Pd$_9$Fe$_2$Te (P4/mmm) was studied in hybrid DFT (HSE06), where its theoretical band gap equals 0.00 eV.